Simulation summary

Within revPBE, hexagonal BaMnO3 [P63mc, #186] (remark: the highest of several in any direction) is found to have a Γ-point LO phonon wavenumber of 639 1/cm.
Within PBE0, 1T-S2Zr (remark: the highest of several in any direction) is found to have a Γ-point LO phonon wavenumber of 359 1/cm.
rutile MnF2 [P42/mnm] was studied in DFT-LDA (remark: the highest of several in any direction), where its Γ-point LO phonon wavenumber equals 490 1/cm.
Within PBE+D3, gurimite (Ba3O8V2) (remark: the highest of several in any direction) is found to have a Γ-point LO phonon wavenumber of 911 1/cm.
tetragonal BiBrO [P4/nmm, #129] was studied in r²SCAN+D3 (remark: the highest of several in any direction), where its Γ-point LO phonon wavenumber equals 527 1/cm.
Within HSEsol, monoclinic LiO8V3 [P21/m, #11] (remark: the highest of several in any direction) is found to have a Γ-point LO phonon wavenumber of 1124 1/cm.
Within GGA-PBEsol, monoclinic S3Zr [P21/m, #11] (remark: the highest of several in any direction) is found to have a Γ-point LO phonon wavenumber of 515 1/cm.
trigonal BiITe [P3m1, #156] was studied in HSE06 hybrid DFT (remark: the highest of several in any direction), where its Γ-point LO phonon wavenumber equals 156 1/cm.
thiospinel Cr2S4Zn was studied in GGA-PBE (remark: the highest of several), where its Γ-point LO phonon wavenumber equals 371 1/cm.
delafossite CrCuO2 was studied in DFT-LDA (remark: the highest of several in any direction), where its Γ-point LO phonon wavenumber equals 761 1/cm.
calomel (ClHg) was studied in RPBE (remark: it relaxed far from the starting structure; the highest of several in any direction), where its Γ-point LO phonon wavenumber equals 303 1/cm.
wakefieldite-(Nd) (NdO4V) was studied in r2SCAN meta-GGA (remark: the highest of several in any direction), where its Γ-point LO phonon wavenumber equals 956 1/cm.
Within r²SCAN+D4, perovskite F3KMg (remark: the highest of several) is found to have a Γ-point LO phonon wavenumber of 572 1/cm.
Within PBE0, powellite (CaMoO4) (remark: the highest of several in any direction) is found to have a Γ-point LO phonon wavenumber of 944 1/cm.
cubic Co2O4Zn [Fd-3m, #227] was studied in revPBE+D3 (remark: the highest of several), where its Γ-point LO phonon wavenumber equals 647 1/cm.
tetragonal Al14Ca12O33 [I-4, #82] was studied in GGA-PBE (remark: the highest of several in any direction), where its Γ-point LO phonon wavenumber equals 893 1/cm.
rock-salt CoO was studied in optB86b-vdW (remark: the mean of the levels into which its lower symmetry splits it; the same as its TO mode, since it is a metal in this method), where its Γ-point LO phonon wavenumber equals 364 1/cm. Experiment gives CoO (Fm-3m) a zone-centre LO phonon of 546 cm⁻¹.
alpha-GaTe was studied in PBE+D3 (remark: the highest of several in any direction), where its Γ-point LO phonon wavenumber equals 269 1/cm.
Within r²SCAN+D4, Ruddlesden-Popper Sr2TiO4 [I4/mmm] (remark: the highest of several in any direction) is found to have a Γ-point LO phonon wavenumber of 734 1/cm.
sulvanite Cu3S4V [P-43m, #215] was studied in RPBE (remark: the highest of several), where its Γ-point LO phonon wavenumber equals 436 1/cm.
Within RPBE, alpha-Bi2Te3 (remark: it relaxed far from the starting structure; the highest of several in any direction) is found to have a Γ-point LO phonon wavenumber of 135 1/cm.
Within BLYP, chalcopyrite GeP2Zn [I-42d, #122] (remark: the highest of several in any direction) is found to have a Γ-point LO phonon wavenumber of 353 1/cm.
rock-salt EuSe was studied in rVV10 (remark: the same as its TO mode, since it is a metal in this method), where its Γ-point LO phonon wavenumber equals 140 1/cm. As measured, EuSe (Fm-3m) has a zone-centre LO phonon of 182 cm⁻¹ (face centered cubic).
monoclinic Cl5KPb2 [P21/c, #14] was studied in HSE06+D3 (remark: it relaxed far from the starting structure; the highest of several in any direction), where its Γ-point LO phonon wavenumber equals 236 1/cm.